trimethylsilylated α-cristobalite SiO2(101) (2.4 OSiMe3/nm², 2.4 OH/nm²), S atom (in O2S; bonded to 2 O, and to C of the surface) of reacted SO2 (turned into CH3O2S (with CH3 from the slab, on Si)), coverage 0.61 per nm² by HSE06 ΔSCF on r2SCAN+rVV10 geometries (remark: not checked against measurements; one of several forms of this termination; other products may be lower) -> EB(S 2p3/2) − EB(S 2p3/2 of S bonded to 2 O in gas-phase SO2) -3.38 eV
amorphous Ta2O5 with 4.7 OH per nm², reaction O-H* + O-AlEt2* → (O)2AlEt* + C2H6 (later ligand exchange; following O-H* + AlEt3 → O-AlEt2* + C2H6; the grafted Al is bonded to one O and one OH of the surface), 1.27 nm² cell by ωB97M-V//r2SCAN+rVV10 (remark: r2SCAN+rVV10 missed its lab check on barriers; one patch of a glass that a learned potential made) -> reaction barrier 1.17 eV, reverse activation energy from the adsorbed products 1.78 eV
bare amorphous Al2O3, etch step COF2(g) → COF (on 1 Al and 1 O) + F (on 1 Al), with the surface's O-Al parted (COF2 breaking its C-F bond), 1.11 nm² cell by r2SCAN+rVV10 (remark: not checked against measurements; one patch of a glass that a learned potential made; the path starts from an adduct; the saddle covers only a later part of the step; the saddle covers only part of the step) -> reverse barrier 0.11 eV
intermediate 2 for Br2 oxidation of the Al-As bond of Al(OH)2(H2O)-AsH2 (AlAs cluster model) in aqueous solution, 3 further explicit waters, etchant at 1 mol/L, multistep oxidation; at this point: with the bond whole and no new group other than water on the metal after the oxidant has split by B3LYP-D4/C-PCM -> Al-As bond distance (bond to the leaving group) 2.688 Å
rhombohedral LaAlO3 [R-3c, no. 167], vanadium substituting for Al, in its lowest form at each charge by HSE06 (remark: rough, as the host's stress is far from linear; the supercell may bias an open shell's anisotropy; not checked against measurements) -> strain derivative of the defect formation energy, dE_f/dε, for biaxial tension in the (001) plane, q = +1, EF at the VBM -68 meV/%, dE_f/dε for uniaxial stress ∥ [100] (ε > 0 in tension, q = +1, EF = E_VBM, min. over orientations) -19 meV/%, formation energy change per unit tensile strain under [100] uniaxial stress, highest value over orientations, q = +1, EF at the valence band maximum -12 meV/%
second transition state in the aqueous oxidation of the Ge-Ge bond of Ge(OGeH3)(GeH3)2-GeH3 (a cluster model of germanium under its native oxide) by peracetic acid, 3 further explicit waters, etchant at 1 mol/L, multistep oxidation; at this point: Ge-O forms, Ge-Ge breaks, O-O breaks and H transfer by ωB97M-V/SMD//B3LYP-D4 (remark: probably too high, as this functional overestimates saddles with a long O-O bond) -> WBI(Ge–Ge_leaving) 0.66, net atomic charge of the germanium centre from intrinsic atomic orbitals 0.52 e, IAO-derived partial atomic charge on the Ge being displaced 0.35 e
Ge, defect pair of a Bi substitutional and a S substitutional, at the measured lattice, charge 0, spin 1/2, about Cs symmetry, nucleus: S with 3 Ge at 2.31 to 2.67 Å, part of the defect, 2.67 Å from the atom with the most spin by DD-PBE0 on HSE06 geometries (remark: this charge is never the stable one; sensitive to the k-mesh) -> ³³S NQCC 21.3 MHz, Voronoi spin population of the atom 0.124 electrons
amorphous In-Ga oxide (In:Ga = 1:5), O atom (bonded to 1 In and 2 Ga; 3.89 Å from the defect) at interstitial H (charge +1; as a hydroxyl; nearest metals Ga at 2.4 Å, In at 2.6 Å, Ga at 2.7 Å, Ga at 2.9 Å and Ga at 3.0 Å) by r2SCAN (remark: not checked against measurements; a learned potential made the glass; without the cell's charged background, about 0.2 eV higher per unit of positive charge; with the core hole its sign may differ) -> initial-state O 1s binding energy relative to the average for oxygen in the defect-free film 0.52 eV, O 1s binding energy shift in the initial-state approximation, relative to the same atom without the defect 0.07 eV
Ga vacancy with 2 extra H atoms near the Al2SiO5/GaN(0001) interface, 3.5 Å into the GaN from interface 1, the Ga face, (0001), of GaN against Al2SiO5 by HSE06 (remark: one site in one model) -> net magnetic moment (spin only) in charge state +5 0.00 μ_B
AlN, defect pair of Be substituting for Al and Ca substituting for Al, charge -1, spin 1/2, about C1 symmetry, nucleus: Al with 4 N at 1.86 to 1.90 Å, 1.9 Å from the atom with the most spin by DD-PBE0 on HSE06 geometries (remark: the isotropic part lacks core polarization) -> isotropic hyperfine parameter a for ²⁷Al -27.3 MHz, axial part b of the aluminum-27 hyperfine interaction (A∥ = A_iso + 2b) 0.73 MHz
Ir diffusion along the [1-100] symmetric tilt boundary with a (11-21) boundary plane in hcp Ru by RPBE (remark: the same calculation in r2SCAN missed its lab check) -> sum of migration energy along [1-100] and any defect formation energy 3.12 eV, sum of migration energy along [11-2-6] and any defect formation energy 3.14 eV, activation energy difference relative to bulk diffusion, along the easiest direction -1.90 eV, Qgb − Qv + E_seg (minimum over directions, E_seg < 0 for segregation) -1.90 eV
gas-phase dissociation TeMe(NiPr2) → Te(NiPr2) + CH3 by PBE0-D3(BJ)//ωB97X-D3(BJ) (remark: not checked against measurements) -> ΔE_diss(0 K) 2.00 eV
Sn replacing Ga near the interface of an amorphous HfO2 layer on amorphous InGa3Zn2O8, 1.2 Å into the amorphous InGa3Zn2O8 from interface 1 by r2SCAN (remark: one site in one model; one charge is only metastable; includes a wider rearrangement of the stack; the same calculation in HSE06 missed its lab check) -> E(+1/0) − EV, with EV of amorphous InGa3Zn2O8 3.66 eV, E(+1/-1) − EV, with EV of amorphous InGa3Zn2O8 2.92 eV
4H-SiC [P63mc, no. 186], defect pair of Be substituting for Si and Ti substituting for Si, on the hexagonal site of Si and the quasi-cubic site of Si, net spin 2 μB at charge 0 and 1 μB at charge -1 by HSE06 (remark: the spin is unsure) -> acceptor level (0/-) above Ev 0.42 eV, acceptor level (0/-) below Ec 2.72 eV
grain boundary diffusion of H in bcc Mo along the Σ5(210)[001] symmetric tilt boundary by PBEsol (remark: the same calculation in r2SCAN missed its lab check) -> relative energy of substitutional H, referenced to the most stable H state there 0.58 eV, excess energy of H on an interstitial site over the most favorable H configuration there 0.00 eV
fluorinated (-111) facet of m-ZrO2 carrying 18.0 F per square nanometre, reaction Zr* + 4 F* + Hdmae(g) → Zr vacancy + ZrF3(dmae)(g) + HF(g) (dmae = 2-dimethylaminoethoxide) at a top Zr atom (originally bonded to 6 F; already out on the surface, 6.4 Å from its lattice site), in a rebuilt form of the surface, 1.33 nm² cell by HSE06-D3(BJ)//r2SCAN+rVV10 (remark: r2SCAN+rVV10 missed its lab check on which materials etch; the surface has many rebuilt forms, and lower ones may exist; the surface is metastable, as it has a lower form) -> energy of the overall reaction per atom removed 2.21 eV
adsorbate-free AlAs(110), reaction Te (adatom) + As (top layer) → Te (top layer) + As (adatom) (an adatom's exchange into the top layer), 1.36 nm² cell by RPBE//r2SCAN+rVV10 (remark: not checked against measurements) -> reaction energy ΔE 0.15 eV, reaction energy to the product, at the best site found 0.09 eV
V,N-codoped polar orthorhombic ZrO2 (Pca2₁) with V on 3.12% of cation sites and N on 1.56% of anion sites, stress-free, one quasi-random Zr31VO63N cell by r2SCAN+rVV10 -> average low-frequency dielectric constant at constant strain 25.9, κ along the long axis a (static, fixed strain) 21.8, ε22(0), electronic plus ionic, at fixed strain 27.7, κ along the polar axis c (static, fixed strain) 28.3
beta-Ga2O3, defect pair of Cl substituting for O and S substituting for O, charge +1, on the O site with 3 Ga at 1.84 to 1.94 Å, atom: S with 3 Ga at 2.18 to 2.29 Å and 2 O at 2.81 Å, part of the defect by PBEsol ΔSCF on r2SCAN geometries (remark: such values missed their lab check, which had only other elements) -> S 2p core-level binding energy shift relative to substitutional S on the O site in charge state 0 0.37 eV
NiAl [Pm-3m, no. 221], O atom adsorption on the (110) surface, unreconstructed, with the step along [1-11], on the vicinal (5 4 -1) surface with terraces 10.5 Å wide, one O per 9.9 Å of step, with O at the step, bonded to 1 Al of the step's edge, 1 Al of the step's foot and 1 Ni of the step's edge by r2SCAN+rVV10 on rescaled PBEsol geometries (remark: not checked against measurements) -> E − E(most stable terrace site) -0.28 eV
adsorbate-free Ti (0001) facet, O atom (in C2H3O; bonded to C, and to 3 Ti of the surface) of reacted acetic acid (split into C2H3O (on Ti) and OH (on Ti)), coverage 0.84 per nm² by r2SCAN+rVV10 (remark: other products may be lower) -> O–C bond length 1.41 Å, closest O–Ti contact distance to the surface 2.01 Å, maximum O–Ti bond distance to the substrate 2.12 Å, height relative to the topmost heavy atom of the surface before adsorption 1.3 Å
amorphous InGaZnO4 surface at a coverage of 6.9 OH per nm², surface Ga atom (bonded to 3 O, and to N of the adsorbate; 1.0 Å below the adsorbate-free surface's top heavy atom) beside reacted Zr(NEtMe)4 (turned into C12H33N4Zr (with H from the slab, on Ga and O)), coverage 0.43 per nm² by r2SCAN ΔSCF on r2SCAN+rVV10 geometries (remark: its lab check passed, but had no case like this; one small patch, and a learned potential made the glass; the surface is metastable, as it has a lower form; other products may be lower) -> Ga 2p3/2 relative binding energy (substrate line set to zero) 0.11 eV, Ga 2p3/2 BE shift from the substrate line (initial-state part only) -0.05 eV, final-state contribution to the Ga 2p3/2 core-level shift relative to the substrate peak 0.16 eV
loss of one CH3CH(CH3)O ligand from adsorbed Ti(CH3CH(CH3)O)4 to give adsorbed Ti(CH3CH(CH3)O)3 and adsorbed CH3CH(CH3)O on Si-terminated TiSi2(111) in the C54 structure, carrying 13.2 H per nm², 1.82 nm² cell by rev-vdW-DF2 (remark: the layer has a lower arrangement that the search missed; the saddle has no imaginary mode on a rigid slab; the surface itself rearranges; the search may have missed a lower arrangement of the layer; may include a further rebuilding of the surface) -> Ti-O bond length in the transition state (breaking bond) 3.87 Å, net Bader charge of the adsorbate at the transition state -0.35 e, ZPE difference between transition state and initial state -0.02 eV
TaN [P-6m2, no. 187], Ga diffusing by the vacancy mechanism, on N's site, paired with a vacancy of N, rich limits set by the pure elements or spontaneous vacancies, ignoring other compounds by PBEsol on r2SCAN geometries (remark: the same calculation in r2SCAN missed its lab check; may not be converged with the cell's size; diffusion in real samples may be far faster) -> Q with thermal equilibrium vacancies (Ta-rich limit) 5.39 eV, Q with thermal equilibrium vacancies (N-rich limit) 8.06 eV
aqueous reaction Si(NHSiH3)F2-NHSiH3 + H2F3⁻ (Si–N scission, SiN_x cluster model), 3 further explicit waters, etchant at 1 mol/L, associative path by LC-ωPBE-D3(BJ)/SMD//B3LYP-D4 (remark: this method missed its lab check; the change with temperature is unreliable; rough, as its top isn't a saddle; ωB97M-V's Si-N barriers are far below those from measured etch rates) -> log₁₀(k_TST/s⁻¹) per bond (80 °C, [etchant] = 1 M) 3.6
monoclinic ZrO2, defect pair of La substituting for Zr and an interstitial H atom, charge +1, spin 1/2, about C1 symmetry, nucleus: O with 2 Zr at 2.06 to 2.13 Å, 1 O at 2.10 Å and 1 La at 2.35 Å, with the most spin by PBEsol on HSE06 geometries (remark: a lower, rearranged state exists) -> isotropic ¹⁷O hyperfine constant A_iso -37.3 MHz, anisotropic ¹⁷O hyperfine coupling constant b (A∥ = a + 2b) -67.2 MHz, ¹⁷O quadrupolar coupling constant CQ -6.38 MHz, Voronoi spin population of the atom 0.421 electrons
amorphous 1:3:2 indium-gallium-zinc oxide, O atom (bonded to 2 In and 2 Zn; 2.59 Å from the defect) at interstitial H (charge -1; as a hydroxyl; nearest metals Zn at 2.4 Å, Ga at 2.4 Å, In at 2.7 Å, Zn at 2.8 Å and Zn at 2.8 Å) by r2SCAN (remark: not checked against measurements; a learned potential made the glass; metals trap two of the electrons, and in HSE06 such forms are almost never as stable as charge +1; without the cell's charged background, about 0.2 eV higher per unit of positive charge; with the core hole its sign may differ) -> initial-state O 1s binding energy relative to the average for oxygen in the defect-free film -0.09 eV, O 1s binding energy shift in the initial-state approximation, relative to the same atom without the defect 0.10 eV
gaseous Cr(CO)5(NCMe), name: (acetonitrile)pentacarbonylchromium by binary-encounter-Bethe (BEB) theory on Hartree-Fock orbitals with an ωB97M-V threshold (remark: not checked against measurements; its ionization threshold is unsure) -> electron-impact total ionization cross section (TICS) at 8 eV 0.244 Å², electron-impact total ionization cross section (TICS) at 10 eV 0.961 Å², electron-impact total ionization cross section (TICS) at 12 eV 1.64 Å², electron-impact total ionization cross section (TICS) at 15 eV 2.56 Å², electron-impact total ionization cross section (TICS) at 20 eV 5.72 Å², electron-impact total ionization cross section (TICS) at 30 eV 12.8 Å²
BN, recoiling N atom, hexagonal BN structure, bonded to 3 B, 192-atom cell at 0 K, at r2SCAN+rVV10's lattice, kicked about 3° off [-1010], 3° from pointing at a bonded neighbour, on a line that passes 0.1 Å from the B atom 1.4 Å ahead, one trajectory after a recoil of 88.7 eV by PBEsol on r2SCAN geometries (remark: not checked against measurements) -> trajectory maximum of E_pot − E_pot(perfect crystal) 57.27 eV
H interstitial in amorphous In-Nb-O (In:Nb = 5:1), mean over sites by HSE06 (remark: a learned potential made the glass; not checked against measurements; in r2SCAN it would probably ionise first at some sites) -> smallest activation energy for an elementary H jump between metal cations, charge state -1 0.96 eV
W(CH3)6* → W(CH3)5* + CH3* step on Si-terminated tetragonal-phase WSi2(112) at an I pre-coverage of 4.8 nm⁻², 1.24 nm² cell by rev-vdW-DF2 (remark: this method missed its lab check on clean surfaces' barriers; the barrier may be too high, as the path starts above the reactants' lowest state; the surface itself rearranges; the layer rearranges into a higher form than its reference, and a lower one may exist; the path may rise further; only an estimate, as no saddle converged) -> activation energy (Ea) relative to the adsorbed reactant state 0.80 eV, apparent activation energy relative to the gas-phase reactant 0.44 eV
an In dangling bond (backed by two P and one O) with added OH near the interface of Al2O3 on In-terminated InP(001), 0.4 Å into the InP from interface 1, the upper cation-terminated (001) face of InP against Al2O3 by r2SCAN (remark: one site in one model; includes a wider rearrangement of the stack; the site was built around H, so may be tight; a lower structure may be missing; the passivant also bonds to other atoms; not checked against measurements) -> E_pass with O2 and H2 molecules, EF at midgap of InP, negative means exothermic -3.22 eV, energy of passivation by H2O with release of 1/2 H2 (exothermic if negative), Fermi level at mid-gap of InP -0.73 eV